NbZn3 deposited on Si(110) was studied in r²SCAN with HSE06 band edges (remark: this method failed its lab check), where its Schottky barrier height for electrons equals 0.40 eV and its Schottky barrier height for holes equals 0.72 eV.
the Ta2C(10-10) [P-3m1]/BaO2H2(001) [P2_1/c] interface was studied in r²SCAN+rVV10 with HSE06 band edges (remark: this method failed a lab check: a barrier's change between two metals on one substrate), where its Schottky barrier height for electrons equals 1.23 eV and its Schottky barrier height for holes equals 5.25 eV.
Within r²SCAN+rVV10 with HSE06 band edges, P-6m2 ZrTe(10-10) on C2/c CaGa4O7(110) (remark: this method failed a lab check: a barrier's change between two metals on one substrate) is found to have a Schottky barrier height for electrons of 1.76 eV and a Schottky barrier height for holes of 2.72 eV.
NbSn2 deposited on AlGaN2(10-10) was studied in r²SCAN with HSE06 band edges (remark: this method failed its lab check), where its Schottky barrier height for electrons equals 1.65 eV and its Schottky barrier height for holes equals 2.54 eV.
Ni2Si deposited on diamond(111) was studied in r²SCAN with HSE06 band edges (remark: this method failed its lab check), where its Schottky barrier height for electrons equals 4.45 eV and its Schottky barrier height for holes equals 0.84 eV.
the NbP(101) [I4_1md]/GaSb(110) [F-43m] interface was studied in r²SCAN+rVV10 with HSE06 band edges (remark: this method failed a lab check: a barrier's change between two metals on one substrate), where its Schottky barrier height for electrons equals 0.22 eV and its Schottky barrier height for holes equals 0.39 eV.
Within r²SCAN+rVV10 with HSE06 band edges, the In(101) [I4/mmm]/InGa3N4(010) [Cm] [wurtzite (11-20)] interface (remark: this method failed a lab check: a barrier's change between two metals on one substrate) is found to have a Schottky barrier height for electrons of 0.40 eV and a Schottky barrier height for holes of 1.78 eV.
the ZrSiSe(001) [P4/nmm]/Cu2ZnSiS4(010) [Pmn2_1] interface was studied in r²SCAN+rVV10 with HSE06 band edges (remark: this method failed a lab check: a barrier's change between two metals on one substrate), where its Schottky barrier height for electrons equals 1.63 eV and its Schottky barrier height for holes equals 1.07 eV.
NbAl3 deposited on AlN(0001) was studied in r²SCAN with HSE06 band edges (remark: this method failed its lab check), where its Schottky barrier height for electrons equals 2.99 eV and its Schottky barrier height for holes equals 2.62 eV.
Within r²SCAN with HSE06 band edges, AuGa2 deposited on AlN(0001) (remark: this method failed its lab check) is found to have a Schottky barrier height for electrons of 2.32 eV and a Schottky barrier height for holes of 3.29 eV.
Within r²SCAN with HSE06 band edges, Cu on β-Ga2O3(010) (remark: this method failed its lab check) is found to have a Schottky barrier height for electrons of 1.31 eV and a Schottky barrier height for holes of 2.87 eV. Experiment gives Cu on Ga2O3 (β) a Schottky barrier for electrons of 1.32 eV (film, 1.6e+18 carriers per cm³, n-type, sputtered contact on PLD epilayer, ideality factor 1.03, I-V).
ML SnO supported on 1T-TaS2 was studied in r²SCAN+rVV10 with HSE06 band edges (remark: this method failed a lab check: a barrier's change between two contacts, against spectra), where its Schottky barrier height for electrons equals 2.711 eV and its Schottky barrier height for holes equals 1.278 eV.
the ZrRu(110) [Pm-3m]/AlSb(110) [F-43m] interface was studied in r²SCAN+rVV10 with HSE06 band edges (remark: this method failed a lab check: a barrier's change between two metals on one substrate), where its Schottky barrier height for electrons equals 0.79 eV and its Schottky barrier height for holes equals 0.76 eV.
Within r²SCAN with HSE06 band edges, ZrIr3 deposited on β-Ga2O3(100) (remark: this method failed its lab check) is found to have a Schottky barrier height for electrons of 0.30 eV and a Schottky barrier height for holes of 3.89 eV.
an a-Ta0.7Si0.3O2.35 gate dielectric on GaN was studied in r²SCAN with hybrid band edges (remark: a learned potential made the glass; this method failed a lab check: barrier for electrons), where its conduction band offset (Ta0.7Si0.3O2.35 relative to GaN) equals 1.456 eV.
Within r²SCAN+rVV10 with HSE06 band edges, ML PdS2 supported on Ti2CCl2 (remark: this method failed a lab check: a barrier's change between two contacts, against spectra) is found to have a Schottky barrier height for electrons of 0.722 eV and a Schottky barrier height for holes of 1.515 eV.
Cd(0001) bonded to La2SiO5(100) (X1 oxyorthosilicate structure) was studied in r²SCAN+rVV10 with HSE06 band edges, where its Schottky barrier height for electrons equals 2.53 eV.
the TiRu(110) [Pm-3m]/GeTe(11-20) [R3m] interface was studied in r²SCAN+rVV10 with HSE06 band edges (remark: this method failed a lab check: a barrier's change between two metals on one substrate), where its Schottky barrier height for electrons equals 0.46 eV.
Within r²SCAN+rVV10 with HSE06 band edges, monolayer antimonene on Ir(111) (remark: this method failed a lab check: a barrier's change between two contacts, against spectra) is found to have a Schottky barrier height for electrons of 0.982 eV and a Schottky barrier height for holes of 0.488 eV.
Within r²SCAN with HSE06 band edges, FePt deposited on Si(110) (remark: this method failed its lab check) is found to have a Schottky barrier height for electrons of 0.65 eV and a Schottky barrier height for holes of 0.47 eV.
Within r²SCAN with HSE06 band edges, ZrSi2 on Cd2SeTe(001) (remark: this method failed a lab check: a barrier's change between two contacts on one III–V crystal; this method failed a lab check: a barrier's change between two nitrides or other such compounds on Si or Ge) is found to have a Schottky barrier height for electrons of 0.13 eV and a Schottky barrier height for holes of 0.96 eV.
the LaCu2(10-10) [P6/mmm]/LaYO3(100) [Pnma] interface was studied in r²SCAN+rVV10 with HSE06 band edges (remark: this method failed a lab check: a barrier's change between two metals on one substrate), where its Schottky barrier height for electrons equals 2.14 eV and its Schottky barrier height for holes equals 4.22 eV.
Mo(110) bonded to SrMoO4(001) (scheelite structure) was studied in r²SCAN+rVV10 with HSE06 band edges, where its Schottky barrier height for electrons equals 0.80 eV.
Within r²SCAN with HSE06 band edges, LaPd5 on F-terminated diamond(001) (remark: this method failed its lab check) is found to have a Schottky barrier height for electrons of 0.38 eV and a Schottky barrier height for holes of 4.92 eV.